DFT-r2SCAN run on Y2Mg3Ag4 in P-3m1 finished: DOS at EF = 0.61 per eV per atom
DFT-r2SCAN run on Ca1 Mg4 Rh2 in P4₂/mnm finished: DOS at EF = 0.34 per eV per atom
DFT-r2SCAN run on Rh3 Zn4 in R-3 finished: DOS at EF = 0.37 per eV per atom
DFT-r2SCAN run on Ge1 Y1 in Pnma finished: DOS at EF = 0.41 per eV per atom
DFT-r2SCAN run on Co2 Mn1 Sc2 in Immm finished: DOS at EF = 0.71 per eV per atom
DFT-r2SCAN run on Hf1 N4 Sc2 Y1 in P2/m finished: DOS at EF = 0.15 per eV per atom
DFT-r2SCAN run on Fe1 Y1 Zr2 in Immm finished: DOS at EF = 0.76 per eV per atom
DFT-r2SCAN run on Ga1 Ge3 Zr2 in Amm2 finished: DOS at EF = 0.26 per eV per atom
DFT-r2SCAN run on La2Cu3Zn4Al in P-4m2 finished: DOS at EF = 0.71 per eV per atom
DFT-r2SCAN run on Pd2 Pt4 Sb1 in P1 finished: DOS at EF = 0.80 per eV per atom
DFT-r2SCAN run on Co1 Ni2 Ti6 in Amm2 finished: DOS at EF = 0.63 per eV per atom
r2SCAN+rVV10 run on I3 Ru1 Y3 in P2₁/m finished: DOS at EF = 0.28 per eV per atom
DFT-r2SCAN run on ZrMoCr4 in F-43m finished: DOS at EF = 0.86 per eV per atom
DFT-r2SCAN run on Al5 Au7 Y1 in Imm2 finished: DOS at EF = 0.23 per eV per atom
DFT-r2SCAN run on Ni2 Sn3 Sr3 in C2/m finished: DOS at EF = 0.55 per eV per atom
DFT-r2SCAN run on Fe1 Ge1 Ni1 Ru1 in F-43m finished: DOS at EF = 1.18 per eV per atom
DFT-r2SCAN run on PdGa6 in Cmcm finished: DOS at EF = 0.29 per eV per atom
DFT-r2SCAN run on Co4 Si10 Y5 in P4/mbm finished: DOS at EF = 0.43 per eV per atom
DFT-r2SCAN run on ZrPtGa in P-62c finished: DOS at EF = 0.36 per eV per atom
DFT-r2SCAN run on V3 W2 in C2/m finished: DOS at EF = 1.06 per eV per atom
DFT-r2SCAN run on Fe1 P2 Ru1 Sc1 in I-4m2 finished: DOS at EF = 0.43 per eV per atom
r2SCAN+U+rVV10 run on As1 Cu3 F6 O2 in C2/m finished: DOS at EF = 0.051 per eV per atom
DFT-r2SCAN run on Mn12 P7 Tb2 in P-6 finished: DOS at EF = 0.53 per eV per atom
DFT-r2SCAN run on Ag2 Hf3 Mg2 in Cmmm finished: DOS at EF = 0.70 per eV per atom